Calculations on the (100) surface of potassium aluminium tetrafluoride (KAlF₄) (I4̄m2, No. 119) (film 14.6 angstroms in thickness) with r2SCAN+rVV10 yield an ionization potential (IP) of 9.41 eV. With HSE06@PBE, we obtain for the (001) surface of moganite (silicon(IV) oxide) (film 13.7 angstroms in thickness) an ionization potential (IP) of 8.07 eV. As measured, SiO2 (amorphous) has an ionisation energy of 9.4 eV.